Calculated properties

TiNi2Al3 in P-3m1, No. 164
functional: LDA
density of states within about 0.2 eV of the Fermi level: 0.529 states/eV per atom